First-principles data

* HfSiO4 (space group I4_1/amd, no. 141), B–H defect pair (B_Si–H_i), charge 0, C1 symmetry, local vibrational mode: the 3rd highest of 4: DFT-r2SCAN (remark: its lab check passed, but had no case like this; may lie within the host's longitudinal optical band) ω_harm 1131 cm^-1, harmonic wavenumber ν̃ after ¹¹B → ¹⁰B isotope substitution of the defect boron atom 1159 cm^-1
* MoSi2(s) formation via Mo(CO)6(g) + 2 SiH2I2(g) → MoSi2(s) + 6 CO(g) + 4 HI(g): rev-vdW-DF2 (remark: this method missed its lab check, putting depositions too far uphill) reaction energy (electronic) 5.94 eV, free energy of reaction, ΔGr, at 200 °C and a partial pressure of 1 bar for each gas 0.99 eV, free energy of reaction, ΔGr, at 300 °C and a partial pressure of 1 bar for each gas 0.07 eV, free energy of reaction, ΔGr, at 400 °C and a partial pressure of 1 bar for each gas -0.85 eV
* a-InGaZnO4 (cooling rate 3 K/ps), In atom (bonded to 6 O; 3.39 Å from the defect) at interstitial H (charge -1; as a hydroxyl; nearest metals In at 2.5 Å, Zn at 2.6 Å, In at 2.6 Å, Ga at 2.8 Å and Zn at 2.8 Å): HSE06 on r²SCAN geometries (remark: such values missed their lab check, which had only other elements; a learned potential made the glass; it may ionize in a larger cell; metals trap two of the electrons, and in HSE06 such forms are almost never as stable as charge +1; the sign means little, as η is near 1) C_Q(¹¹⁵In) -160 MHz
* bilayer of a-HfO2 on top of a-In3GaZn2O8, mean line of the regular Ga atoms inside the amorphous In3GaZn2O8 in a stack: PBEsol on HSE06 geometries (remark: one small model of the interface) spread (standard deviation) of initial-state 2p core-level shifts among gallium atoms 0.10 eV
* SiMe2(NMe2)2 adsorbed on amorphous SiO2 with 2.1 OSiMe3 and 2.1 OH per nm², molecularly adsorbed at 0.69 per nm²: RPBE-D3//r²SCAN+rVV10 (remark: not checked against measurements; one small patch, and a learned potential made the glass; the surface is metastable, as it has a lower form) binding energy to the surface (negative if bound) -0.66 eV
* β-Si3N4(0001) with 6.0 NH2 and 6.0 NH per nm², band of the symmetric N-H stretch of hydrogen-bonded NH2 bonded to Si (one mode per cell) at the reacting site after the step N-H* + MoF6 → N-MoF5* + HF, 1.5 nm² cell: r²SCAN+rVV10 (remark: not checked against measurements; the product may have lower forms) infrared intensity I⊥ (per cell, field perpendicular to the surface plane) 3.9 km/mol
* first-order saddle point along the gas-phase silylation pathway from SiCl4 + SiHCl3 to Si2Cl6 + HCl, singlet pathway: ωB97X-D3(BJ) H···Cl separation in the nascent bond 1.64 angstrom, Mayer bond order of the forming H-Cl bond 0.32
* 4H-SiC (space group P63mc), P on C's site next to interstitial H, in its lowest form at each charge: DD-r²SCAN (remark: the pair may not be bound; not checked against measurements) relaxation volume for q = +2, EF at the VBM 15.3 Å3, relaxation volume for q = +2, EF at the CBM 16.2 Å3, dΔE_f/dε for (001) in-plane biaxial strain (positive in tension), q = +2, εF = 0 at the VBM -426 meV/%, rate of change of the formation energy with uniaxial-stress tensile strain along [100], q = +2, Fermi energy at the valence band edge, lowest value over orientations -178 meV/%, formation energy change per unit tensile strain under [100] uniaxial stress, highest value over orientations, q = +2, EF at the valence band maximum -163 meV/%
* hydroxylated α-Al2O3(0001), with 15.3 bridging OH per nm², C atom (in C10H24MoN3; bonded to 3 H and C; one of 6 alike) of the adsorbed product of the step O-H* + Mo(NtBu)2(NMe2)2 → O-Mo(NtBu)2(NMe2)* + HNMe2, coverage 0.73 per nm²: r²SCAN on r²SCAN+rVV10 geometries (remark: the product may have lower forms) Bader charge on C in the ground state 0.06 e, Bader atomic charge q(C) in the core-hole final state, hole charge counted -1.10 e, Bader electrons gained by the adsorbate upon core-hole creation (overestimates the charge transfer) 0.11, spread of initial-state C 1s binding-energy shifts over like sites (maximum minus minimum) 0.24 eV
* CH3CH2C(C)(O)CHCC(ads) → CH3CH2C(C)O(ads) + CHCC(ads) on Ru(10-15): optB88-vdW//rev-vdW-DF2 (remark: the same calculation in rev-vdW-DF2 missed its lab check) forward activation barrier from the adsorbed reactant 0.87 eV
* Si42C10O64 model of amorphous silicon oxycarbide containing 9 at.% carbon and no hydrogen, one Ne atom, at the bottleneck of one simulation cell, within a ring of 6 Si, 1 C and 5 O, centered 1.73 Å from the nearest atom of the unperturbed glass, shortest contact Ne···O 2.27 Å: r²SCAN+rVV10 (remark: not checked against measurements; the glass is a bond-switching model) Ea for permeation (highest transition state on the easiest route through the glass vs. the free gas) 1.10 eV, diffusion barrier (highest point on the lowest-barrier path through the glass, relative to the lowest-energy site) 1.26 eV, zero-point energy correction to the permeation barrier 0.04 eV
* beta-Ga2O3 (space group C2/m, no. 12), Ge–vacancy defect pair (GeGa–VGa), charge state -1, total spin 1/2, on two Ga sites coordinated by 4 and 4 O atoms at average distances of 1.84 and 1.84 Å respectively, approximate point group Cs: PBEsol on HSE06 geometries (remark: this charge is never the stable one) net spin magnetization summed over all Ga sites -0.01 electrons, net spin magnetization summed over all Ge sites 0.00 electrons, net spin magnetization summed over all O sites 1.01 electrons
* Si2N2O (space group Cmc2_1, no. 36), P atom occupying a Si lattice site (PSi), charge 0, spin 1/2, about C1 symmetry, nucleus: O with 1 Si at 1.65 Å and 1 P at 1.69 Å, 1.69 Å from the atom with the most spin: r²SCAN on HSE06 geometries (remark: this charge is never the stable one) ¹⁷O quadrupole coupling constant -5.73 MHz, net spin within the atom's Voronoi cell 0.167 electrons
* oxygen vacancy with incorporated nitrogen near the interface between amorphous Al2O3 and the amorphous InGaZnO4 beneath it, 1.4 Å deep in a-Al2O3, measured from interface 2: HISS (remark: one site in one model; a nearby site is lower; a lower state of another sort isn't counted; a lower structure may be missing; not checked against measurements) reaction energy for defect passivation using N2 molecules as source or sink of atoms, Fermi level at the middle of the amorphous InGaZnO4 band gap (exothermic negative) 3.31 eV, reaction energy of passivation by NH3 with release of 3/2 H2, Fermi level at midgap of amorphous InGaZnO4 (negative = exothermic) 4.54 eV
* SiHCH3(ads) → CH3(ads) + SiH(ads) on Cu(111): rev-vdW-DF2 transition-state C–Si bond length for the bond being broken 2.79 angstrom, transition-state imaginary-mode wavenumber with immobile slab atoms, sign dropped 107 cm^-1, net adsorbate charge at the transition state from Bader analysis 0.13 e, ZPE correction to the forward barrier -0.04 eV
* a-Ga-Zn-O (cation ratio Ga:Zn = 5:1), O atom (bonded to 2 Ga; 3.14 Å from the defect) at an O vacancy holding one H (charge -1; as H on metal; the missing O was bonded to 3 Ga; nearest metals Ga at 1.5 Å, Ga at 1.7 Å, Ga at 1.9 Å, Ga at 3.3 Å and Ga at 3.5 Å): HSE06 on r²SCAN geometries (remark: such values missed their lab check; a learned potential made the glass; metals trap two of the electrons, and in HSE06 such forms are almost never as stable as charge +1; the sign means little, as η is near 1) ¹⁷O quadrupolar coupling constant C_Q -5.29 MHz